Calculated properties

| Formula | Space group | Theory | Remark | net spin moment [Bohr magnetons per atom] | measured |
|---|---|---|---|---|---|
| RbTiTe2 | R-3m | r2SCAN+rVV10 | the magnetic order is undecided | 0.25 | - |
| TiLaO₃ | P4/mbm, No. 127 | r2SCAN+U | - | 0.00 | TiLaO3 (phase not stated): saturation moment per atom 0.0014 μB (4.2 K, weak ferromagnet) |
| Cu₃LaO₆ | P-3m1, No. 164 | r²SCAN | - | 0.00 | - |
| Ta₂S₅ | C2/m, No. 12 | rev-vdW-DF2 | - | 0.00 | - |
| AlNbZr | Cmmm, No. 65 | r²SCAN | - | 0.00 | - |
| ScAg₂SbO₅ | Pnna, No. 52 | r2SCAN+rVV10 | - | 0.00 | - |
| Nb₂MgN₄ | I-42d, No. 122 | r²SCAN | - | 0.00 | - |
| ReTi₂LaSrKO₉ | P3m1, No. 156 | r2SCAN+U | - | 0.00 | - |
| In₇Si₂ | P2₁/m, No. 11 | r²SCAN | - | 0.00 | - |
| Y2HfO5 | P-1 | r²SCAN | - | 0.00 | - |
| BiPtTiO6 | P21/c | r2SCAN+rVV10 | - | 0.00 | - |
| ScFeSe₃ | C2/m, No. 12 | r2SCAN+rVV10 | - | 0.00 | - |
| Bi₂Be₃P₄ | Pna2₁, No. 33 | r2SCAN+rVV10 | - | 0.00 | - |
| ScSbO₄ | I4₁md, No. 109 | r²SCAN | - | 0.00 | - |
| Sc₆Ge | P6₃/m, No. 176 | r²SCAN | the magnetic order is undecided | 0.21 | - |
| Si₂O₃NH | P3₁, No. 144 | r2SCAN+rVV10 | - | 0.00 | - |